* amorphous 3:1:1 indium-gallium-zinc oxide, O atom (bonded to 2 In and 1 Ga; 2.80 Å from the defect) at an O vacancy with one H 2.1 Å away (charge -1; as H on metal; the missing O was bonded to 1 In and 3 Zn; the metals nearest to the vacant site are Zn at 1.6 Å, Zn at 1.9 Å, In at 2.0 Å, Zn at 2.7 Å and Zn at 3.3 Å): LAK on r2SCAN geometries (remark: such values missed their lab check; a learned potential made the glass; it may ionize in a larger cell; metals trap two of the electrons, and in HSE06 such forms are almost never as stable as charge +1) nuclear quadrupole coupling constant C_Q of ¹⁷O 2.85 MHz
* amorphous indium-zinc oxide (1:5 In:Zn), O atom (bonded to 1 In and 3 Zn; 3.75 Å from the defect) at an O vacancy with one H 4.0 Å away (charge -1; as H on metal; the missing O was bonded to 4 Zn; the metals nearest to the vacant site are In at 1.9 Å, Zn at 2.0 Å, Zn at 2.0 Å, Zn at 2.0 Å and In at 3.2 Å): LAK on r2SCAN geometries (remark: such values missed their lab check; a learned potential made the glass; it may ionize in a larger cell; metals trap two of the electrons, and in HSE06 such forms are almost never as stable as charge +1) nuclear quadrupole coupling constant C_Q of ¹⁷O 2.73 MHz
* amorphous indium-gallium oxide (1:1 In:Ga), O atom (bonded to 3 In and 1 Ga; to 2 In and 1 Ga without the defect; 3.30 Å from the defect) at an O vacancy with one H 2.1 Å away (charge -1; as H on metal; the missing O was bonded to 2 In and 1 Ga; the metals nearest to the vacant site are Ga at 1.6 Å, In at 2.0 Å, In at 2.2 Å, In at 3.7 Å and Ga at 3.7 Å): HSE06 on r2SCAN geometries (remark: such values missed their lab check; a learned potential made the glass; it may ionize in a larger cell; metals trap two of the electrons, and in HSE06 such forms are almost never as stable as charge +1) nuclear quadrupole coupling constant C_Q of ¹⁷O 4.17 MHz
* amorphous In-Zn oxide (In:Zn = 1:2), O atom (bonded to 3 In and 1 Zn; 3.57 Å from the defect) at interstitial H (charge +1; as a hydroxyl; nearest metals Zn at 2.3 Å, Zn at 2.5 Å, In at 2.7 Å, In at 2.7 Å and In at 2.7 Å): HSE06 on r2SCAN geometries (remark: such values missed their lab check; a learned potential made the glass; the sign means little, as η is near 1) nuclear quadrupole coupling constant C_Q of ¹⁷O -1.84 MHz
* amorphous 1:3:6 indium-gallium-zinc oxide, O atom (neighbours Zn at 1.90 Å (which has 4 O), Zn at 1.97 Å (4 O), Zn at 2.00 Å (4 O), Zn at 2.09 Å (5 O); 3.06 Å from the defect) at an O vacancy with one H 4.0 Å away (charge -1; as H on metal; the missing O was bonded to 2 Ga and 2 Zn; the metals nearest to the vacant site are Ga at 1.3 Å, Zn at 1.8 Å, Zn at 2.0 Å, Zn at 3.1 Å and Ga at 3.6 Å): LAK on r2SCAN geometries (remark: such values missed their lab check; a learned potential made the glass; metals trap two of the electrons, and in HSE06 such forms are almost never as stable as charge +1; includes a lasting rearrangement of the glass) nuclear quadrupole coupling constant C_Q of ¹⁷O 1.98 MHz, η$_{Q}$ 0.15
* amorphous indium-gallium oxide (1:2 In:Ga), O atom (bonded to 1 In and 2 Ga; 3.77 Å from the defect) at interstitial H (charge -1; as H on metal; nearest metals In at 1.8 Å, In at 2.0 Å, Ga at 2.7 Å, Ga at 2.9 Å and Ga at 3.0 Å): LAK on r2SCAN geometries (remark: such values missed their lab check; a learned potential made the glass; usually not the lowest form at this charge) nuclear quadrupole coupling constant C_Q of ¹⁷O 4.98 MHz
* amorphous gallium-zinc oxide (2:1 Ga:Zn), O atom (bonded to 1 Ga and 2 Zn at 1.82 to 2.00 Å), pristine structure from quench run 7: r2SCAN with semicore states (remark: such values missed their lab check; a learned potential made the glass) nuclear quadrupole coupling constant C_Q of ¹⁷O -3.69 MHz
* amorphous 2:1:2 indium-gallium-zinc oxide, O atom (bonded to 3 In and 1 Zn; to 2 In, 1 Ga and 1 Zn without the defect; 2.14 Å from the defect) at an O vacancy holding one H (charge +1; as H on metal; the missing O was bonded to 3 In and 1 Zn; nearest metals In at 1.8 Å, Zn at 2.0 Å, In at 2.2 Å, Ga at 3.5 Å and Zn at 3.7 Å): r²SCAN (remark: such values missed their lab check; a learned potential made the glass; includes a lasting rearrangement of the glass) nuclear quadrupole coupling constant C_Q of ¹⁷O 2.03 MHz, η$_{Q}$ 0.55
* amorphous In-Ga-Zn oxide (In:Ga:Zn = 1:4:1), O atom (bonded to 1 In, 2 Ga and 1 Zn at 1.85 to 2.24 Å), defect-free, quenched sample 3: r2SCAN with semicore states (remark: such values missed their lab check; a learned potential made the glass) nuclear quadrupole coupling constant C_Q of ¹⁷O -2.02 MHz
* amorphous InGaZnO$_{4}$ with a low mass density of 5.53 g cm⁻³, O atom (bonded to 1 In and 2 Ga; 3.87 Å from the defect) at an O vacancy holding one H (charge -1; as H on metal; the missing O was bonded to 3 In and 1 Zn; nearest metals Zn at 2.1 Å, In at 2.3 Å, In at 2.5 Å, In at 2.5 Å and In at 2.8 Å): r²SCAN (remark: such values missed their lab check; a learned potential made the glass; it may ionize in a larger cell; metals trap two of the electrons, and in HSE06 such forms are almost never as stable as charge +1) nuclear quadrupole coupling constant C_Q of ¹⁷O 5.51 MHz, η$_{Q}$ 0.28
* amorphous 2:1:3 indium-gallium-zinc oxide, O atom (bonded to 3 In at 2.08 to 2.14 Å), pristine structure from quench run 4: r2SCAN with semicore states (remark: such values missed their lab check; a learned potential made the glass) nuclear quadrupole coupling constant C_Q of ¹⁷O 5.34 MHz
* amorphous-phase In$_{2}$O$_{3}$, O atom (bonded to 4 In; 3.04 Å from the defect) at an O vacancy (charge 0; the missing O was bonded to 4 In; nearest metals In at 1.9 Å, In at 2.0 Å, In at 2.4 Å, In at 2.5 Å and In at 3.6 Å): HSE06 on r2SCAN geometries (remark: such values missed their lab check; a learned potential made the glass; it may ionize in a larger cell) nuclear quadrupole coupling constant C_Q of ¹⁷O 1.67 MHz
* amorphous indium-gallium oxide (1:5 In:Ga), O atom (bonded to 3 Ga; 2.96 Å from the defect) at an O vacancy (charge +2; the missing O was bonded to 1 In and 2 Ga; nearest metals Ga at 2.2 Å, Ga at 2.4 Å, Ga at 2.8 Å, Ga at 2.8 Å and In at 2.9 Å): HSE06 on r2SCAN geometries (remark: such values missed their lab check; a learned potential made the glass) nuclear quadrupole coupling constant C_Q of ¹⁷O 4.39 MHz
* amorphous 3:2:1 indium-gallium-zinc oxide, O atom (bonded to 2 In and 1 Ga; 3.47 Å from the defect) at interstitial H (charge +1; as a hydroxyl; nearest metals Ga at 2.4 Å, Zn at 2.7 Å, In at 2.7 Å, Ga at 2.8 Å and In at 3.2 Å): HSE06 on r2SCAN geometries (remark: such values missed their lab check; a learned potential made the glass) nuclear quadrupole coupling constant C_Q of ¹⁷O 5.58 MHz
* amorphous indium-gallium oxide (2:1 In:Ga), O atom (bonded to 2 In and 1 Ga at 1.84 to 2.08 Å), pristine structure from quench run 6: LAK on r2SCAN geometries (remark: such values missed their lab check; a learned potential made the glass) nuclear quadrupole coupling constant C_Q of ¹⁷O 4.75 MHz
* amorphous 2:3:1 indium-gallium-zinc oxide, O atom (bonded to 2 In and 1 Ga; 2.55 Å from the defect) at an O vacancy holding one H (charge +1; as H on metal; the missing O was bonded to 1 In, 2 Ga and 1 Zn; nearest metals Ga at 2.0 Å, Zn at 2.1 Å, In at 2.3 Å, Ga at 2.4 Å and Ga at 3.4 Å): r²SCAN (remark: such values missed their lab check; a learned potential made the glass; includes a lasting rearrangement of the glass) nuclear quadrupole coupling constant C_Q of ¹⁷O 4.61 MHz, η$_{Q}$ 0.43
* amorphous gallium-zinc oxide (1:1 Ga:Zn), O atom (bonded to 2 Ga and 1 Zn; 2.80 Å from the defect) at an O vacancy holding two H (charge 0; as two H on metals; the missing O was bonded to 2 Ga and 1 Zn; nearest metals Ga at 1.7 Å, Ga at 2.0 Å, Zn at 2.4 Å, Zn at 3.0 Å and Zn at 3.3 Å): r²SCAN (remark: such values missed their lab check; a learned potential made the glass) nuclear quadrupole coupling constant C_Q of ¹⁷O 5.26 MHz, η$_{Q}$ 0.16
* amorphous indium-zinc oxide (5:1 In:Zn), O atom (bonded to 4 In at 2.14 to 2.26 Å), pristine structure from quench run 5: r2SCAN with semicore states (remark: such values missed their lab check; a learned potential made the glass; the sign means little, as η is near 1) nuclear quadrupole coupling constant C_Q of ¹⁷O -1.85 MHz
* amorphous gallium-zinc oxide (5:1 Ga:Zn), O atom (bonded to 3 Ga; 2.49 Å from the defect) at an O vacancy holding one H (charge +1; as H on metal; the missing O was bonded to 3 Ga; nearest metals Ga at 1.6 Å, Ga at 2.0 Å, Ga at 3.0 Å, Ga at 3.1 Å and Zn at 3.3 Å): HSE06 on r2SCAN geometries (remark: such values missed their lab check; a learned potential made the glass; includes a lasting rearrangement of the glass) nuclear quadrupole coupling constant C_Q of ¹⁷O 5.62 MHz
* amorphous indium-zinc oxide (1:3 In:Zn), O atom (bonded to 2 In and 2 Zn; 3.28 Å from the defect) at an O vacancy with one H 2.5 Å away (charge -1; as H on metal; the missing O was bonded to 1 In and 3 Zn; the metals nearest to the vacant site are Zn at 1.5 Å, Zn at 1.7 Å, In at 2.1 Å, Zn at 2.1 Å and Zn at 3.1 Å): LAK on r2SCAN geometries (remark: such values missed their lab check; a learned potential made the glass; it may ionize in a larger cell; metals trap two of the electrons, and in HSE06 such forms are almost never as stable as charge +1) nuclear quadrupole coupling constant C_Q of ¹⁷O -2.96 MHz
* amorphous-phase Ga$_{2}$O$_{3}$, O atom (bonded to 3 Ga; 2.60 Å from the defect) at interstitial H (charge -1; as H on metal; nearest metals Ga at 1.6 Å, Ga at 2.8 Å, Ga at 2.9 Å, Ga at 3.0 Å and Ga at 3.2 Å): r²SCAN (remark: such values missed their lab check; a learned potential made the glass; usually not the lowest form at this charge) nuclear quadrupole coupling constant C_Q of ¹⁷O 5.58 MHz, η$_{Q}$ 0.67
* amorphous gallium-zinc oxide (1:5 Ga:Zn), O atom (bonded to 1 Ga and 3 Zn; 1.71 Å from the defect) at an O vacancy holding two H (charge +2; as one H on metal and a hydroxyl; the missing O was bonded to 4 Zn; nearest metals Zn at 1.9 Å, Zn at 2.0 Å, Zn at 2.4 Å, Zn at 2.7 Å and Zn at 3.5 Å): LAK on r2SCAN geometries (remark: such values missed their lab check; a learned potential made the glass) nuclear quadrupole coupling constant C_Q of ¹⁷O -3.27 MHz
* amorphous 1:3:2 indium-gallium-zinc oxide, O atom (bonded to 2 Ga and 1 Zn; 3.84 Å from the defect) at an O vacancy (charge 0; the missing O was bonded to 1 In and 2 Ga; nearest metals Ga at 1.8 Å, In at 1.8 Å, Ga at 2.8 Å, Ga at 3.3 Å and Zn at 3.3 Å): r²SCAN (remark: such values missed their lab check; a learned potential made the glass) nuclear quadrupole coupling constant C_Q of ¹⁷O 5.28 MHz, η$_{Q}$ 0.19
* amorphous 4:1:1 indium-gallium-zinc oxide, O atom (bonded to 4 In; 3.87 Å from the defect) at an O vacancy (charge 0; the missing O was bonded to 4 In; nearest metals In at 1.6 Å, In at 1.9 Å, In at 2.0 Å, In at 2.7 Å and In at 3.6 Å): HSE06 on r2SCAN geometries (remark: such values missed their lab check; a learned potential made the glass) nuclear quadrupole coupling constant C_Q of ¹⁷O -2.03 MHz
* amorphous gallium-zinc oxide (1:2 Ga:Zn), O atom (bonded to 1 Ga and 3 Zn; 2.73 Å from the defect) at interstitial H (charge -1; as H on metal; nearest metals Zn at 1.6 Å, Zn at 1.7 Å, Zn at 2.3 Å, Zn at 2.5 Å and Ga at 2.9 Å): LAK on r2SCAN geometries (remark: such values missed their lab check; a learned potential made the glass; usually not the lowest form at this charge) nuclear quadrupole coupling constant C_Q of ¹⁷O -2.71 MHz
* amorphous In-Ga-Zn oxide (In:Ga:Zn = 1:2:1), O atom (bonded to 1 In and 3 Ga at 1.93 to 2.26 Å), defect-free, quenched sample 6: r2SCAN with semicore states (remark: such values missed their lab check; a learned potential made the glass) nuclear quadrupole coupling constant C_Q of ¹⁷O 2.16 MHz
* amorphous 2:1:1 indium-gallium-zinc oxide, O atom (bonded to 2 In, 1 Ga and 1 Zn; 2.77 Å from the defect) at an O vacancy with one H 2.1 Å away (charge -1; as H on metal; the missing O was bonded to 2 Ga and 1 Zn; the metals nearest to the vacant site are Ga at 1.6 Å, Zn at 1.9 Å, Ga at 1.9 Å, Ga at 2.7 Å and Zn at 3.4 Å): HSE06 on r2SCAN geometries (remark: such values missed their lab check; a learned potential made the glass; it may ionize in a larger cell; metals trap two of the electrons, and in HSE06 such forms are almost never as stable as charge +1) nuclear quadrupole coupling constant C_Q of ¹⁷O 3.49 MHz
* amorphous 3:1:2 indium-gallium-zinc oxide, O atom (bonded to 1 In and 2 Ga; to 2 In and 2 Ga without the defect; 2.60 Å from the defect) at an O vacancy (charge +2; the missing O was bonded to 1 In, 2 Ga and 1 Zn; nearest metals Zn at 2.2 Å, Ga at 2.3 Å, Ga at 2.4 Å, In at 2.5 Å and Zn at 3.4 Å): r²SCAN (remark: such values missed their lab check; a learned potential made the glass) nuclear quadrupole coupling constant C_Q of ¹⁷O 5.46 MHz, η$_{Q}$ 0.23
* amorphous In-Ga-Zn oxide (In:Ga:Zn = 1:1:2), O atom (bonded to 2 Ga and 1 Zn at 1.84 to 2.01 Å), defect-free, quenched sample 7: LAK on r2SCAN geometries (remark: such values missed their lab check; a learned potential made the glass) nuclear quadrupole coupling constant C_Q of ¹⁷O 4.99 MHz